Computed values

ordered MgS0.8Te0.2 in I-4m2, #119 (+1.5% (001) biaxial strain) was studied in HSE, where its average volume per atom equals 24.8 A^3/atom.

Within HISS, CN2Nb3Ru in Imm2, #44 is found to have an average volume per atom of 11.4 A^3/atom.

ordered In0.8Al0.2P0.2As0.8 in Imm2, #44 (under 4.5 GPa) was studied in r2SCAN+rVV10, where its average volume per atom equals 24.9 A^3/atom.

Within r2SCAN+rVV10, ordered Ga0.5Al0.5As0.75Sb0.25 in C2, #5 (-1% (001) biaxial strain) is found to have an average volume per atom of 23.8 A^3/atom.